Simulation summary

ordered Hf₀.₅Zr₀.₅O₂ (Pc, monoclinic), Ta(Hf)-V(O) pair, chemically ordered alloy by DFT-r2SCAN → metastable transition level above valence band (+3/+2) 2.82 eV, metastable transition level above valence band (+2/+1) 2.70 eV, metastable transition level above valence band (-3/-4) 4.67 eV
BaMgO₂ (P4/nmm, tetragonal), V(O), at (0.75, 0.25, 0), Wyckoff 2a by r2SCAN with HSE06 band edges (remark: further charges may be stable) → zero phonon line (hole capture at charge +1) 2.92 eV, relaxation energy (hole capture at charge +1) 1.11 eV, mean phonon energy (hole capture at charge +1) 55 meV, lower bound on the Huang Rhys factor (hole capture at charge +1) 20.3, classical barrier to nonradiative capture (hole capture at charge +1) 0.73 eV, emission peak if radiative (hole capture at charge +1) 1.80 eV
Co₃Ta (R3̄m, rhombohedral), (0001) surface, Ta termination above 3 Co by DFT-r2SCAN → tensile surface stress averaged over directions 2.7 N/m
In₂Se₆Zn₃ (R3, rhombohedral), Al(Zn), Δμ at the growth limit of lowest defect ΔHf by r2SCAN+rVV10 with HSE06 band edges → formation energy with Fermi level in mid gap -0.16 eV
La₀.₇₅Y₀.₂₅VO₄ (I4₁/amd, tetragonal), chemically disordered alloy by DFT-HSE06 → theoretical band gap with spin-orbit coupling 4.54 eV, theoretical gap bowing 0.19 eV
CaF2 (Fm-3m), La on Ca's site next to a vacancy of Ca by PBE0 (remark: the host may rearrange around La_Ca–v_Ca(+1)) → transition level above valence band (+1/0) 1.62 eV
CoFeSn₂ (P2/m, monoclinic), (1 0 1) surface, half a layer of Sn termination above half a layer of Fe, half a layer of Sn and 2 Sn by DFT-r2SCAN → surface energy 1.05 J/m2
ErNaO₂ (C2/c, monoclinic), C(O), Wyckoff position 8f (0.21, 0.44, 0.21), at the chemical potential limit most favorable to the defect by r2SCAN with HSE06 band edges → formation energy with Fermi level in mid gap 4.10 eV
diamond (C), Au(C) by DFT-HSE06 → transition level above valence band (+2/+1) 0.62 eV, transition level above valence band (+1/0) 2.03 eV, transition level below conduction band (+1/0) 3.27 eV, transition level above valence band (0/-1) 3.18 eV, transition level below conduction band (0/-1) 2.12 eV, transition level above valence band (-1/-2) 4.65 eV
BaO₁₇Si₅Y₄ (P2₁/m, monoclinic), Mg(Y), 4f (0.35, 0.66, 0.02), growth limit minimizing the defect's ΔHf by r2SCAN with HSE06 band edges → formation energy with Fermi level in mid gap 0.03 eV
Br₂CdSe₆ (C2/m, monoclinic) by r2SCAN+rVV10 → volume 27.6 Å³/atom
C-type O₃Sc₂, Mg(Sc)-V(Sc) pair by DFT-r2SCAN → binding energy (positive if they attract) (Mg_Sc(-1) + v_Sc(0) → Mg_Sc–v_Sc(-1)) 0.29 eV
ZnS, Au migration by the interstitial mechanism, zinc-blende, charge +1 by DFT-r2SCAN (remark: this method missed its lab check) → migration barrier (in all three dimensions) 0.73 eV
wurtzite AlN (P6₃mc, hexagonal), Li(Al)-Si(Al) pair by DFT-HSE06 → binding energy (positive if they attract) (Li_Al(0) + Si_Al(+1) → Li_Al–Si_Al(+1)) 0.36 eV, binding energy (positive if they attract) (Li_Al(-1) + Si_Al(+1) → Li_Al–Si_Al(0)) 0.80 eV, binding energy (positive if they attract) (Li_Al(-2) + Si_Al(+1) → Li_Al–Si_Al(-1)) 1.26 eV
Bi₂F₂O₉Rb₂Se₃ (Cm, monoclinic), F(O), under growth conditions most conducive to the defect, on the 2a site at (0.94, 0, 0.42) by r2SCAN with HSE06 band edges (remark: further charges may be stable) → formation energy with Fermi level at valence band top (charge +1) -1.28 eV, formation energy with Fermi level at valence band top (charge 0) 1.00 eV, formation energy with Fermi level at valence band top (charge -1) 3.63 eV
ordered Mg₀.₅Zn₀.₅Se (Pna2₁, orthorhombic), Li(Zn) by r2SCAN+rVV10 with HSE06 band edges (remark: further charges may be stable) → transition level above valence band (0/-1) 0.55 eV, transition level below conduction band (0/-1) 2.58 eV
SrCuP2O7 (P21/c), neutral Sr vacancy, Sr-rich by DFT-r2SCAN → unrelaxed formation energy 12.08 eV
clinocervantite (O₂Sb), V(O), 8f site at (0.19, 0.45, 0.68) by r2SCAN with HSE06 band edges → emission width at 300 K (electron capture at charge +2) 0.61 eV
zincblende Si₀.₅Ge₀.₅, B(Ge)-V(Ge) pair, chemically ordered alloy by DFT-r2SCAN (remark: B_Ge–v_Ge(-1) can rearrange into a lower defect; B_Ge–v_Ge(-2) can rearrange into a lower defect) → transition level above valence band (-1/-2) 0.47 eV
4H-CSi, Ga(Si)-Ga(Si) pair by DFT-r2SCAN → transition level above valence band (0/-1) 0.18 eV, transition level above valence band (-1/-2) 0.74 eV
Cd₂GeP₄Si (I4̄, tetragonal), Li(Cd), Wyckoff 2c, x = 0, y = 0.5, z = 0.25, in the chemical potential limit that most favors the defect by r2SCAN with HSE06 band edges → formation energy with Fermi level at valence band top (charge +1) 1.66 eV, formation energy with Fermi level at valence band top (charge 0) 1.16 eV, formation energy with Fermi level at valence band top (charge -1) 1.19 eV
AuCuSe₄ (P2₁/m, monoclinic), V(Se), lattice site 2e (0.57, 0.25, 0.63), growth environment where the defect forms most readily by r2SCAN with HSE06 band edges → formation energy with Fermi level at valence band top (charge +1) 1.58 eV, formation energy with Fermi level at valence band top (charge 0) 1.32 eV, formation energy with Fermi level at valence band top (charge -1) 1.99 eV, formation energy with Fermi level at valence band top (charge -2) 3.02 eV
CuFSrTe (P4/nmm, tetragonal), V(Te), Δμ at the growth limit of lowest defect ΔHf by r2SCAN with HSE06 band edges (remark: further charges may be stable) → formation energy with Fermi level in mid gap 2.45 eV
ordered Sc₀.₂₅Al₀.₇₅N (Cm, monoclinic), Hᵢ by r2SCAN with HSE06 band edges → transition level above valence band (+1/-1) 3.05 eV, transition level below conduction band (+1/-1) 1.97 eV